Ag₂Cs₂SeTe in P4mm; vdW-DF; lowest optical phonon at the zone centre (negative if imaginary): 34.19 cm⁻¹